DFT results

Within r2SCAN+U, cubic yttrium chromium titanium oxide (YCr3Ti4O12) (Im-3) is found to have a cell volume per atom of 10.5 Å³/atom.